Calculated properties

Q: What does DFT-r2SCAN give for Hf4Mo (space group C2/m, no. 12)?
A: The density of states within about 0.4 eV of the Fermi energy is 0.945 states/eV per atom.

Task: estimate the MS1 result for Hf2As (space group I4/mmm, no. 139).
Answer: density of states within about 0.4 eV of the Fermi energy 0.530 states/eV per atom

Q: What does DFT-PBEsol give for NbVRu3Ge2 (space group R3m, no. 160) ((2,2) superlattice)?
A: The density of states within about 0.4 eV of the Fermi energy is 0.268 states/eV per atom.

Task: estimate the DFT-PBEsol result for Ag2CuNi (space group Cmmm, no. 65) ((1,1) superlattice).
Answer: density of states within about 0.4 eV of the Fermi energy 0.680 states/eV per atom

Task: estimate the optB88-vdW result for ordered Ta0.5Nb0.5S2 (space group P3m1, no. 156) ((2,2) superlattice).
Answer: density of states within about 0.4 eV of the Fermi energy 0.563 states/eV per atom

Q: What does DFT-PBEsol give for MnP-type nickel monosilicide?
A: The density of states within about 0.4 eV of the Fermi energy is 0.270 states/eV per atom.

Q: What does DFT-PBEsol give for ordered Al0.5Ga0.5 (space group Amm2, no. 38) ((3,3) superlattice)?
A: The density of states within about 0.4 eV of the Fermi energy is 0.381 states/eV per atom.

Task: estimate the EV93 result for Ag8InSbBi2 (space group P-4m2) (1 + 1 superlattice).
Answer: density of states within about 0.4 eV of the Fermi energy 0.360 states/eV per atom

Q: What does AM05 give for ordered Cd0.5Hg0.5S (space group P4/mmm, no. 123) ((3,3) superlattice)?
A: The density of states within about 0.4 eV of the Fermi energy is 0.335 states/eV per atom.

Q: What does SOGGA give for tetragonal germanium phosphide?
A: The density of states within about 0.4 eV of the Fermi energy is 0.206 states/eV per atom.

Task: estimate the DFT (LDA) result for CrFeSi2 (space group Fm-3m, no. 225).
Answer: density of states within about 0.4 eV of the Fermi energy 1.217 states/eV per atom and maximum spin magnetic moment on a single atom 0.000 μ_B

Q: What does DFT-PBEsol give for ScCo2AlGa (space group Cmme, no. 67) ((2,2) superlattice)?
A: The density of states within about 0.4 eV of the Fermi energy is 0.781 states/eV per atom.

Task: estimate the DFT-PBEsol result for NbMoNi6 (space group P-3m1, no. 164) ((2,2) superlattice).
Answer: density of states within about 0.4 eV of the Fermi energy 0.811 states/eV per atom

Q: What does MS2 give for ordered Cr2Mn3Al0.5In0.5 (space group P4/mmm, no. 123) ((1,1) superlattice)?
A: The density of states within about 0.4 eV of the Fermi energy is 0.581 states/eV per atom.

Q: What does DFT-PBEsol give for Y3AsTe2 (space group P-3m1, no. 164)?
A: The density of states within about 0.4 eV of the Fermi energy is 0.471 states/eV per atom.

Q: What does MGGAC give for FePdNi4 (space group P-3m1, no. 164) ((1,1) superlattice)?
A: The density of states within about 0.4 eV of the Fermi energy is 0.939 states/eV per atom, the spin polarization near EF is -68.13 % and the maximum spin magnetic moment on a single atom is 2.969 μ_B.